Simulation summary

the RPA on the rivals' mixture (on r²SCAN's orbitals) gives Ti3Nb4WC8 (space group R-3m, No. 166) an E_RPA(compound) − E_RPA(competing phases) of 37 meV per atom. r²SCAN+rVV10 predicts that Na2Pt3Sb2O12(0001) (space group P-1, No. 2) has a surface formation energy of 0.25 J m⁻². DD-RSH-CAM with spin-orbit coupling predicts that wurtzite-derived cadmium germanium nitride has a calculated band gap of 2.49 eV. HSE06 gives Ca3GeTe4 (space group R3m, No. 160) a calculated band gap of 1.49 eV. r²SCAN+U predicts that Cu3GeTa3O11 (space group R-3c, No. 167) (temperature: 300) has a largest principal value of the r2SCAN+U BTE lattice thermal conductivity tensor at 300 K of 2.87 W/(m·K), an average lattice thermal conductivity of the isotopically pure crystal at 300 K (BTE, r2SCAN+U) of 2.64 W/(m·K), a four-phonon contribution to the total scattering rate of heat-carrying phonons at 300 K (BTE, r2SCAN+U) of 21.2 %, a Λ_50 (r2SCAN+U phonon BTE, 300 K) of 10.9 nm, a κ_ph,a (300 K, r2SCAN+U BTE) of 2.51 W/(m·K) and a κ_lat,b (300 K, BTE, r²SCAN+U) of 2.51 W/(m·K). r2SCAN predicts that BeAlB (space group F-43m) has a ΔH_f of -0.09 eV atom⁻¹. r²SCAN+U gives Hf2MoO6 (space group P-1, No. 2) (remark: the magnetic order is undecided) a largest atom-resolved magnetic moment of 1.15 μ_B, a volume magnetization μ_0M of 0.23 T and an energy advantage of parallel spin alignment over the best alternative arrangement of 0.0 meV per magnetic atom. Boltzmann equation in PET-MAD, on a structure that the potential relaxed and DFT didn't predicts that MgGeTeO6 (space group P42nm, No. 102) (temperature: 300, grain: 20) has an off-diagonal fraction κ_OD/κ_L at 300 K (phonon Boltzmann transport, MLFF) of 1.45 %, a relative contribution of four-phonon processes to the scattering of heat-carrying modes at 300 K, from the Boltzmann transport equation with a machine-learned potential of 2.7 %, a phonon mean free path at which the normalized cumulative κ_L reaches 0.5 (BTE with an MLFF, T = 300 K) of 79.2 nm, a lattice thermal conductivity along the a axis at 300 K from the Boltzmann transport equation with a machine learning interatomic potential of 21.50 W/(m·K), a κ_L along b at 300 K (BTE, MLIP) of 21.50 W/(m·K) and a c-axis κ_lat at 300 K from Boltzmann transport with a machine-learned force field of 25.98 W/(m·K).